MgCp2 adsorbed on fluorinated rutile SnO2(110), with 4.7 terminal F and 4.7 bridging F per nm², adsorbed as the whole molecule, 0.78 per square nanometre; r2SCAN+rVV10 (remark: partly dissociated, with a bond stretched by over 18%; the gap nearly closes, so it's sensitive to the cell and method; at best metastable, as a reacted form is lower in r2SCAN+rVV10); shortest bond from adsorbate Mg to surface F 1.95 Å; largest change in Mg-C bond length on adsorption 1.517 Å; largest change in C-C bond length on adsorption -0.053 Å
CH₃OH* → CH₂OH* + H* on Ru(0001) precovered with 1.3 dmbd nm⁻², 1.59 nm² cell, dmbd: 2,3-dimethylbutadiene; rev-vdW-DF2 (remark: this method missed its lab check on clean surfaces' barriers); activation barrier from the adsorbed reactant 0.68 eV; reverse activation barrier from the separately adsorbed products 0.90 eV
Bi diffusion in bulk fcc Ir; PBEsol (remark: the same calculation in r2SCAN missed its lab check); energy of the substitutional Bi above the most stable state of Bi there 0.00 eV; energy of the pair of substitutional Bi and a vacancy on Ir sites above the most stable state of Bi there 0.99 eV
clean Cu(100), adsorbed product of the step AlMe3 → AlMe2* + Me*, adsorbed at a surface density of 0.99 × 10¹⁴ per cm²; r2SCAN on r2SCAN+rVV10 geometries (remark: the product may have lower forms); work function with the adsorbate 4.27 eV
GaAs, vanadium atom occupying a gallium lattice site, lowest-energy configuration for each charge state; HSE06; transition level above the valence band top at a hydrostatic volume change of -1.5% (0/-1) 1.222 eV; transition level above the valence band top at -2% biaxial strain in the (001) plane in the most favourable orientation (0/-1) 1.123 eV; transition level above the valence band top at -1% strain under uniaxial stress along [110] in the most favourable orientation (0/-1) 1.139 eV; transition level above the valence band top at +1% strain under uniaxial stress along [110] in the most favourable orientation (0/-1) 1.134 eV
H_i near the interface between amorphous SiO₂ and β-Ga₂O₃(010), 1.6 Å into the amorphous SiO2 from interface 2, bonded to 1 O at charge +1, bonded to 1 Ga at charge -1, Fermi level at the VBM of β-Ga2O3, against H2 molecules; r²SCAN (remark: one site in one model; includes a wider rearrangement of the stack; its depth differs with its charge; not checked against measurements); formation energy (charge -1) 1.92 eV
wurtzite AlN [P63mc], Au on Al's site, net spin 1 μB at charge -1 and 0 μB at charge -2; HISS; mass-weighted displacement ΔQ between the charge states (-1/-2) 2.88 amu^½ Å; largest displacement of an atom between the charge states (-1/-2) 0.24 Å
the gas-phase protolysis GeCl4 + CH3SH → GeCl3SCH3 + HCl; ωB97M-V//ωB97X-D3(BJ); Eckart tunneling factor at the highest transition state (100 °C) 1.3; Eckart tunneling factor at the highest transition state (200 °C) 1.2; Eckart tunneling factor at the highest transition state (300 °C) 1.1; Eckart tunneling factor at the highest transition state (400 °C) 1.1
SiO₂/4H-SiC(11-20) stack, Si atom (bonded to 4 C at 1.87 to 1.93 Å; 3.0 Å from the defect's centre; 3.8 Å into the 4H-SiC from the interface) at a Si vacancy (charge +1; spin moment 1 μB; 2.2 Å into the 4H-SiC from the interface) in a stack; PBEsol ΔSCF on HSE06 geometries (remark: atoms' shifts narrowly missed their lab check; one small model of the interface; the mean of any spin-split line; includes a wider rearrangement of the stack; atoms move off their sites; the frozen core made Si's shifts 12% too large in test molecules); core-level Si 2p binding-energy shift (relative to the mean line inside the 4H-SiC without the defect) 0.43 eV
the reaction CH3CH(CH3)NC(CH3)N* → CH3CH(CH3)NCCH3* + N* on Al/Cu-terminated θ-CuAl2(101); harmonic transition-state theory on RPBE//rev-vdW-DF2 (remark: the surface itself rearranges; a lower minimum than the products' lies just after the saddle); log10 of the backward rate constant in s⁻¹ (300 °C, per site at unit coverages) 2.1
monoclinic HfO2 [P21/c], Nb on Hf's site next to S on O's site, in its lowest form at each charge; HSE06 (remark: the supercell may bias an open shell's anisotropy; not checked against measurements); slope of the formation energy with tensile biaxial strain in the (001) plane (charge 0) -243 meV/%; slope of the formation energy with tensile strain under uniaxial stress along [100] (charge 0) -15 meV/%
pre-reaction complex of the gas-phase protolysis W(CH₃O)Br₄ + CH₃OH → W(CH₃O)₂Br₃ + HBr, spin doublet; ωB97M-V//ωB97X-D3(BJ) (remark: not checked against measurements; strong spin-orbit coupling is left out); enthalpy at 298 K relative to the separated reactants -95.4 kJ/mol
cubic BAs [F-43m], interstitial W, neutral; HSE06 (remark: from a small supercell, whose images affect the defect strongly); on-site force constant of W (in any direction) 30.6 eV/Å²
(100) HfF₄ surface, ligand transfer F* + Al(CH3)3 → CH3* + AlF(CH3)2, which hands CH3 to a top Hf atom (originally bonded to 6 F; already with 2 CH3 in place of as many F), 1.52 nm² slab cell; HSE06-D3(BJ)//r2SCAN+rVV10 (remark: r2SCAN+rVV10 missed its lab check on barriers; a higher saddle may lie on the way; a lower path may exist; the barrier may be largely the molecule's release from another site; the saddle covers only part of the step; the saddle may be that of another motion); activation barrier (from the adsorbed state) 1.81 eV; transition-state energy (relative to the separated reactants) 0.51 eV
amorphous phase of LaAlO₃, reaction Al-O + NH3 → Al-NH2 + H-O of one molecule with one Al-O bond, at one 1.78 Å bond picked for a low transition state and for a low product, with the attacked Al bonded to 4 O, and the leaving O to 3 Al and 1 La at angles of 91°, 92° and 175° to the bond; transition-state theory on r2SCAN+rVV10 (remark: not checked against measurements; a learned potential made the glass; other bonds change too; no tunnelling or back reaction); log10 of the prefactor in s⁻¹ (including the zero-point term, 25 °C) 15.1; log10 of the prefactor in s⁻¹ (including the zero-point term, 400 °C) 14.0; log10 of the prefactor in s⁻¹ (including the zero-point term, 900 °C) 13.6
rutile (TiO₂), Mg_Ti-Hᵢ complex, charge state -1; r²SCAN; Bader charge of O (one atom 1.1 Å from the defect's centre) -1.35 e; Bader charge of O (one atom 1.8 Å from the defect's centre) -1.18 e; Bader charge of O (one atom 2.2 Å from the defect's centre) -1.19 e; Bader charge of Ti (one atom 2.5 Å from the defect's centre) 2.32 e; Bader charge of O (one atom 2.5 Å from the defect's centre) -1.18 e; Bader charge of O (one atom 2.7 Å from the defect's centre) -1.18 e
hydrogen interstitial (H_i) in a-In-Sn-Zn-O with In:Sn:Zn = 4:1:1, simulation cell of 150 atoms, sample ID 3, Fermi level at the conduction band bottom, energies vs. ½H₂; HISS (remark: a learned potential made the glass; the activation energy is too high, to judge by measurements on In-Ga-Zn oxides); lowest formation energy plus long-range migration barrier (charge +1) 0.01 eV
O_i defect in amorphous Ga-Zn oxide, cation ratio Ga:Zn = 2:1, at a site where it rests at charge 0 as a peroxide ion, with O bonded to Ga at 1.90 Å, and O bonded to Zn at 2.05 Å, Zn at 2.08 Å, Ga at 2.19 Å, Fermi level at the conduction band minimum, against ½O2; HSE06 (remark: a learned potential made the glass; not checked against measurements, and a related check on crystals missed; one site in one model); formation energy (charge 0) 0.86 eV
isolated Al(ads) on biaxially strained W(110) (ε = −1.5%, compressive); transition-state theory on RPBE with r2SCAN+rVV10's prefactor (remark: not checked against measurements); rate per path of hopping in the easiest direction (25 °C) 12000 s⁻¹; rate per path of hopping in the easiest direction (100 °C) 650000 s⁻¹; rate per path of hopping in the easiest direction (250 °C) 6.1e+07 s⁻¹; rate per path of hopping in the easiest direction (400 °C) 7.6e+08 s⁻¹
dangling bond on an N atom bonded to two Si, near Si₃N₄/polar-Al₀.₂₅Ga₀.₇₅N interfaces, interface 2, Al₀.₂₅Ga₀.₇₅N (000-1) (N face)/amorphous Si₃N₄, d = 1.8 Å into the Si₃N₄; HSE06 (remark: one site in one model; shallow levels aren't counted); stable charge with the Fermi level at the VBM of Al0.25Ga0.75N 0.00 e; stable charge with the Fermi level at the CBM of Al0.25Ga0.75N -1 e
a-InGaZnO (In:Ga:Zn = 2:1:3), O atom (bonded to 2 In and 2 Zn at 2.00 to 2.14 Å), undefected host, quenched structure no. 7; HSE06 on r2SCAN geometries (remark: such values missed their lab check; a learned potential made the glass; the sign means little, as η is near 1); quadrupole coupling C_Q of ¹⁷O 3.08 MHz
amorphous In-Ga-O with In:Ga = 3:1, O atom (bonded to 4 In; 3.16 Å from the defect) at an O vacancy holding one H (charge -1; as H on metal; the missing O was bonded to 4 In; nearest metals In at 2.0 Å, In at 2.3 Å, In at 2.3 Å, In at 2.3 Å and In at 3.6 Å); r²SCAN (remark: not checked against measurements; a learned potential made the glass; it may ionize in a larger cell; metals trap two of the electrons, and in HSE06 such forms are almost never as stable as charge +1; without the cell's charged background, about 0.2 eV higher per unit of positive charge; with the core hole its sign may differ); initial-state O 1s binding-energy shift (relative to its element's mean in the defect-free film) 0.17 eV; initial-state O 1s binding-energy shift (relative to the same atom without the defect) 0.04 eV
aqueous Al-Sb scission with HF as the etching species (AlCl₂(H₂O)-SbH₂ cluster for AlSb), 3 additional explicit waters, etchant concentration 1 mol/L, via initial coordination of the entering group to the metal; ωB97M-V/SMD//B3LYP-D4 (remark: this method missed its lab check; the metal has fewer neighbors than in many solids, so may react far more easily than its film; the metal may hold too few waters; ωB97M-V's barriers on metals are below measured ones); Gibbs energy barrier at 25 °C (largest rise from the reactants or any minimum reached first) 39.6 kJ/mol; log10 of the Eyring rate per bond in s⁻¹ (25 °C, 1 mol/L of etchant) 5.9
SiO₂-on-Si(001) system compressed by 1.5% along both in-plane axes, Si atom (bonded to 3 Si at 2.34 to 2.37 Å; 2.2 Å from the defect's centre; 3.3 Å into the Si from the interface) at a Si vacancy (charge 0; 2.1 Å into the Si from the interface) in a stack; r2SCAN ΔSCF on HSE06 geometries (remark: atoms' shifts narrowly missed their lab check; one small model of the interface; the frozen core made Si's shifts 12% too large in test molecules); core-level Si 2p binding-energy shift (relative to the same atom without the defect) -1.03 eV